[ωB97M-V//ωB97X-D3(BJ)] the gas-phase dissociative ionization e⁻ + As(NMe2)3 → As(NMe2)2 + NMe2⁺ (rearranged) + 2 e⁻ (remark: not checked against measurements): thermodynamic energy threshold E_thr at 0 K = 8.19 eV
[DD-r2SCAN] wurtzite GaN [P63mc], Al on Ga's site next to interstitial H, net spin 1 μB at charge 0 and 0 μB at charge -1 (remark: one charge is never the lowest (negative U); the pair isn't bound at some charges; such values missed their lab check): spectral width of the emission at T = 0 K (h⁺ capture, initial q = -1) = 0.47 eV
[PBEsol on HSE06 geometries] alpha-quartz SiO2 [P3221, trigonal], Mg_Si-K_i pair, charge 0, spin 1/2, about C1 symmetry, nucleus: O with 2 Si at 1.64 to 1.66 Å and 1 K at 2.77 Å, 5.01 Å from the atom with the most spin (remark: HSE06, which gave the structure, may spread the hole too far): ¹⁷O isotropic hyperfine coupling constant = -7.97 MHz, electron–nuclear dipolar coupling constant T for ¹⁷O (A∥ = A_iso + 2T) = -2.38 MHz, ¹⁷O C_Q = -5.36 MHz, Voronoi spin population of the atom = 0.014 electrons
[r2SCAN on r2SCAN+rVV10 geometries] Ge(100)(2×1) with 0.5 ML OH and 0.5 ML H paired on each dimer, with OH confined to one side of the row, Hf atom (bonded to 4 Cl, and to 2 O of the surface) of intact adsorbed HfCl4, at a coverage of 0.78/nm² (remark: at best metastable, as a reacted form is lower): atoms-in-molecules (AIM) charge on Hf in the ground state = 2.46 e
[r2SCAN+rVV10] hydroxylated (111)-oriented MgO slab with 13.1 bridged OH groups per nm², surface O atom (bonded to H and 3 Mg, and to Ti of the adsorbate; 0.2 Å above the adsorbate-free surface's top heavy atom; one of 2 alike) beside the adsorbed product of the step O-H* + TiCl4 → O-TiCl3* + HCl, at a coverage of 1.09/nm² (remark: the product may have lower forms): r(O-H) = 0.97 angstrom, shortest O–Mg bond length = 2.09 angstrom, largest bonded O–Mg distance = 2.25 angstrom, O(surface)-Ti(adsorbate) bond distance = 2.18 angstrom
[r2SCAN molecular dynamics] Si(100)-(2×1), with one F on each dimer atom, one impact of a neutral 5 eV F atom, incident along the normal, aimed at a point 0.1 Å from the highest Si atom, on a line that passes 0.59 Å from F 1.5 Å above the top and 0.10 Å from Si at the top, slab at 0 K, depths below the host's highest atom, negative above it (remark: the total energy wasn't well conserved; one trajectory, not a mean): potential energy change at 80.2 fs = -0.79 eV, potential energy change at 101.6 fs = 0.09 eV, potential energy change at 169.9 fs = 2.02 eV, potential energy change at 264 fs = -0.62 eV, potential energy change at 276.6 fs = 0.23 eV, potential energy change at 349.1 fs = -0.98 eV
[HSE06-D3(BJ)//r2SCAN+rVV10 with a CCSD(T) cluster correction] dimerized Si0.5Ge0.5(100)-(2×1) with all dimer atoms singly capped by hydrogen, etch step (*Si)GeH3 → *SiH + GeH2(g) (GeH2 leaving; once the site has reacted with 2 H2), at the Ge initially coordinated to three H (1.53, 1.53, 1.54 Å) and one Si (2.40 Å), cleavage of its 1.53 and 2.40 Å bonds, 1.22 nm² surface cell (remark: r2SCAN+rVV10 missed its lab check on barriers; a lower path may exist; one random arrangement of the alloy; the products lie above the transition state; the saddle covers only part of the step): E_act = 1.52 eV, overall E_a (max. rise from any state to a later one, incl. desorption) = 1.91 eV
[rev-vdW-DF2] BH3* → BH2* + H* on acac-precovered Mo(110) (2.3 acac/nm²), 1.75 nm² cell, acac: acetylacetonate (remark: this method missed its lab check on clean surfaces' barriers; the layer has a lower arrangement that the search missed; the barrier may be too high, as the path starts above the reactants' lowest state; the clean surface's cell may differ in width): transition-state energy relative to that on the clean surface, both referenced to the gas phase = 0.11 eV
[r2SCAN+rVV10//rev-vdW-DF2] SiCl4* → SiCl3* + Cl* on Si-terminated CoSi2(111) with 3.4 Cp nm⁻² preadsorbed, lateral cell area: 1.49 nm² (remark: the same calculation in rev-vdW-DF2 missed its lab check on clean surfaces' barriers; the barrier may be too high, as the path starts above the reactants' lowest state; the surface itself rearranges; the layer rearranges into a higher form than its reference, and a lower one may exist; the search may have missed a lower arrangement of the layer; the barrier may be too low, as DFT didn't follow the whole path): activation energy (E_a) relative to the adsorbed reactant state = 1.91 eV, transition-state energy referenced to the vapour-phase reactant = 1.45 eV
[DD-r2SCAN] monoclinic HfO2 [P21/c], Ba on Hf's site next to interstitial H, in its lowest form at each charge (remark: not checked against measurements): (−1/−3) transition level above the valence band = 4.82 eV, shift per unit pressure of the (-1/-3) defect level measured from the valence band edge, E_T − E_V = 16 meV/GPa, pressure coefficient of the energy separation from the (-1/-3) level up to the CBM = -8 meV/GPa
[rev-vdW-DF2//r2SCAN+rVV10] otherwise adsorbate-free GaSb(110) surface, reaction PH3(g) + Cl* → PH2* + HCl(g) (exchange with a surface group; the molecule's H atom bonds to the surface group's Cl atom, and the rest of the molecule stays on the surface) at a surface Ga atom, neighbouring Sb atom carrying H, lateral cell area 1.58 nm² (remark: not checked against measurements; the saddle may be that of another motion): ΔE‡ (from the adsorbed state) = 1.06 eV, saddle-point energy relative to the separated reactants = 0.27 eV, reverse barrier from the adsorbed products = 0.03 eV, effective energy barrier including the desorption step (largest climb from any state to any later state) = 1.50 eV
[LAK with a full core hole on r2SCAN geometries] amorphous ternary oxide containing indium and zinc in a mole ratio of 1 to 3, O atom (neighbours Zn at 1.90 Å (which has 4 O), Zn at 2.02 Å (4 O), Zn at 2.04 Å (4 O), In at 2.07 Å (5 O); 2.38 Å from the defect) at an O vacancy (charge +2; the missing O was bonded to 2 In and 2 Zn; nearest metals Zn at 2.3 Å, Zn at 2.4 Å, In at 2.5 Å, In at 2.6 Å and Zn at 2.9 Å), 1 eV smearing, energy calibration from the experimental ZnO peak position (remark: not checked against measurements; a learned potential made the glass): O K-edge absorption cross section at the 1st of 3 peaks = 0.81 Mb, peak absorption cross section at the oxygen K edge (2nd peak out of 3) = 0.73 Mb, peak absorption cross section σ_peak at the oxygen K edge (3rd peak out of 3) = 0.87 Mb